| compound | symmetry | case | functional | remark | step-edge binding energy E_b (most favourable terrace site to most favourable step site, positive for attraction to the step) [eV] | step energy change Δβ per unit length (Ru moved from terrace to step) [meV/Å] | log10 enrichment factor of the preferred step site over the preferred terrace site from dilute-limit Boltzmann statistics at 25 °C | log10 enrichment factor of the preferred step site over the preferred terrace site from dilute-limit Boltzmann statistics at 200 °C | log10 enrichment factor of the preferred step site over the preferred terrace site from dilute-limit Boltzmann statistics at 400 °C |
|---|---|---|---|---|---|---|---|---|---|
| cubic Cu | Fm-3m | Ru impurity on the (100) surface, non-reconstructed (9 -1 1) slab, steps ∥ [011], 11.4 Å terraces, 7.6 Å of step per Ru atom | RPBE on rescaled PBEsol geometries | not checked against measurements; relaxed with another moment than this method's | 0.40 | -52 | 6.8 | 4.3 | 3.0 |